Computed values

compound  case  theory  remark  only stable charge state within the gap of amorphous In3GaZn2O8 [e]
Al-site In near the a-Al2O3/a-In3GaZn2O8 interface  5-coordinated site (all O) in amorphous Al2O3, 4.5 Å away from interface 2  TASK  one site in one model; shallow levels aren't counted  0.00